Computed values

With PBEsol, we obtain for VNbSe5 [Pnma] a lowest optical phonon at the zone centre (negative if imaginary) of -65.98 cm⁻¹.

Calculations on Al4Fe5Si [P4/mmm] (+3% equibiaxial strain in (110), other strain components zero) with PET-OMat-S (machine-learned potential) yield a lowest optical phonon at the zone centre (negative if imaginary) of 85.35 cm⁻¹.

With WC, we obtain for ordered AlSb0.5As0.5 [P4/mmm] (remark: doubtful) a lowest optical phonon at the zone centre (negative if imaginary) of -46.79 cm⁻¹.

Calculations on pyrochlore lutetium hafnate with r2SCAN+D3(BJ)-ATM yield a lowest optical phonon at the zone centre (negative if imaginary) of 18.24 cm⁻¹, a mean electronic relative permittivity of 4.284, a long-wavelength refractive index (mean over directions) of 2.070 and a birefringence (extraordinary less ordinary index) of 0.000.

Calculations on Ga4NP2Sb [P3m1] with r2SCAN yield a lowest optical phonon at the zone centre (negative if imaginary) of 47.34 cm⁻¹.

Calculations on SnIn4O8 [C2/m] (uniaxial strain ∥ [001]: -1.6%) with r2SCAN yield a lowest optical phonon at the zone centre (negative if imaginary) of 63.31 cm⁻¹, a mean electronic relative permittivity of 4.023 and a long-wavelength refractive index (mean over directions) of 2.006.

Calculations on half-Heusler NbIrGe [F-43m] with optB88-vdW yield a lowest optical phonon at the zone centre (negative if imaginary) of 206.7 cm⁻¹.

With PET-OMat-S (machine-learned potential), we obtain for ordered Cd0.6Zn0.4Te [R3m] (uniaxial strain ∥ [11-20]: -1.5%) a lowest optical phonon at the zone centre (negative if imaginary) of 22.42 cm⁻¹.

With PET-OMat-S (machine-learned potential), we obtain for PtPdW [Cmcm] (at the lattice parameters of WPdNi) a lowest optical phonon at the zone centre (negative if imaginary) of 92.14 cm⁻¹.

With r2SCAN, we obtain for KLaSe2 [P63/mmc] a lowest optical phonon at the zone centre (negative if imaginary) of 30.71 cm⁻¹, a mean electronic relative permittivity of 4.787, a long-wavelength refractive index (mean over directions) of 2.188 and a birefringence (extraordinary less ordinary index) of -0.280.

With PBEsol, we obtain for YRhCoP2 [I-4m2] (on the lattice of CaRhCoP2) a lowest optical phonon at the zone centre (negative if imaginary) of 128.1 cm⁻¹.

Calculations on 1T-SiTe2 [P-3m1] (+1% uniaxial strain along [11-20]) with HSE06+D3(BJ) yield a lowest optical phonon at the zone centre (negative if imaginary) of 87.79 cm⁻¹.

Calculations on ZnPb2SSe2 [Imm2] with MACE-MPA-0 (machine-learned potential) yield a lowest optical phonon at the zone centre (negative if imaginary) of 32.05 cm⁻¹.

Calculations on HfSn2 [Cmcm] (-2.25% biaxial strain in the (001) plane, other dimensions held) with MACE-MPA-0 (machine-learned potential) yield a lowest optical phonon at the zone centre (negative if imaginary) of 71.77 cm⁻¹.

With PBEsol, we obtain for SnInAlSrO6 [R3] (biaxial ε_∥ = +2%, (11-20) plane) a lowest optical phonon at the zone centre (negative if imaginary) of 93.03 cm⁻¹, a mean electronic relative permittivity of 3.480 and a long-wavelength refractive index (mean over directions) of 1.865.

With HSE06, we obtain for Al3NAs2 [P3m1] a lowest optical phonon at the zone centre (negative if imaginary) of 67.95 cm⁻¹.

Calculations on Zn2BN2Cl [C2/c] with optB88-vdW yield a lowest optical phonon at the zone centre (negative if imaginary) of 68.91 cm⁻¹.

With r2SCAN, we obtain for Cu4CdO5 [I-4m2] a lowest optical phonon at the zone centre (negative if imaginary) of 48.70 cm⁻¹.

Experimentally, Cs2ZnCl4 (Pnma) has a refractive index of 1.6 (at 589 nm, greatest principal value). Calculations on cesium tetrachlorozincate [I4/mmm] with PBEsol yield a lowest optical phonon at the zone centre (negative if imaginary) of 21.33 cm⁻¹, a mean electronic relative permittivity of 3.113, a long-wavelength refractive index (mean over directions) of 1.764 and a birefringence (extraordinary less ordinary index) of -0.053.

With rVV10, we obtain for vanadium disulfide [R-3m] (biaxial ε_∥ = -0.8%, (0001) plane) a lowest optical phonon at the zone centre (negative if imaginary) of 211.5 cm⁻¹.

Calculations on AuNa2F [R-3m] with vdW-DF2 (remark: doubtful: it relaxed to a cell whose proportions differ from the given one's by over 8%) yield a lowest optical phonon at the zone centre (negative if imaginary) of 82.41 cm⁻¹.

With HSE06, we obtain for Heusler FeCo2Si (uniaxially strained by -3.6% along [001], zero transverse strain) a lowest optical phonon at the zone centre (negative if imaginary) of 270.6 cm⁻¹.

With r2SCAN, we obtain for ZnCdMg2O4 [I-42m] (biaxial ε_∥ = +0.8%, (001) plane) a lowest optical phonon at the zone centre (negative if imaginary) of 129.0 cm⁻¹, a mean electronic relative permittivity of 3.694 and a long-wavelength refractive index (mean over directions) of 1.922.

Calculations on SnRbH [Ama2] with r2SCAN yield a lowest optical phonon at the zone centre (negative if imaginary) of 39.15 cm⁻¹.